TASK run on near-interface oxygen vacancy in a-HfO₂/a-In₂O₃, 0.6 Å from interface 1 in a-In₂O₃, coordinated by 1 Hf and 2 In (remark: one site in one model; shallow levels aren't counted; a lower state of another sort isn't counted; a lower structure may be missing) finished: thermodynamically stable charge state with EF at the valence band maximum of amorphous In₂O₃ = 2 e, q at EF = E_CBM of amorphous In₂O₃ = 0.00 e